Computed values

compound; case; functional; remark; quadrupole coupling C_Q of ¹¹⁵In [MHz]; field-gradient asymmetry η
underdense amorphous InGaZnO₄ of density 5.24 g/cm³; In atom (bonded to 5 O at 2.03 to 2.47 Å), defect-free, quenched sample 6; r²SCAN; "such values missed their lab check, which had only other elements; a learned potential made the glass"; 226; 0.64